When bulk OsP4 (r, CdP4 type, P21/c) is measured, the band gap is 0.4 eV (powder, 300 to 500 K, thermal gap, twice the resistivity activation energy, resistivity vs temperature). At the hybrid DFT (HSE06) level, the (010) surface of alpha-OsP4 (P21/c) (4.7 Å film) shows a calculated band gap of 0.8 eV.
According to DFT (r2SCAN), Na2Li2SnO4 (P-1) has a calculated band gap of 2.8 eV.
At the hybrid DFT (HSE06) level, MgLa$_2$Y (P4mm, #99) shows a calculated band gap of 0.0 eV.
When AgIn2 (I4/mcm) is measured, the band gap is 0 eV (C16, a metal, no gap). According to WC, CuAl2-type AgIn$_2$ has a calculated band gap of 0.0 eV.
According to MS-B86bl, rhombohedral BiAlO$_3$ has a calculated band gap of 3.2 eV.
According to DFT (PBEsol), AuSnBi$_2$ (Pmmn, #59) has a calculated band gap of 0.0 eV.
At the GW (G0W0 from r²SCAN) level, H6Cd2SeSBr6 (P1) shows a calculated band gap of 4.6 eV.
According to hybrid DFT (HSE06), LaAlF$_6$ (Fm$\bar{3}$m, #225) has a calculated band gap of 9.3 eV.
At the hybrid DFT (HSE06) level, LaYMg$_2$Cd$_4$ (P4/mmm, #123) shows a calculated band gap of 0.0 eV.
According to N12-SX, K$_3$Cl$_2$I(11$\bar{2}$0) surface (P$\bar{3}$m1, #164) (film thickness 6.9 Å) has a calculated band gap of 4.3 eV.
In experiments on bulk TaPt (phase not stated), the band gap is 0 eV (a metal, no gap). According to DFT (r2SCAN), the (101) surface of TaPt (P4/mmm) (9.2 Å film) has a calculated band gap of 0.0 eV.
At the DFT (r2SCAN) level, Sc$_4$IrCoNi$_2$ (R$\bar{3}$m, #166) shows a calculated band gap of 0.0 eV.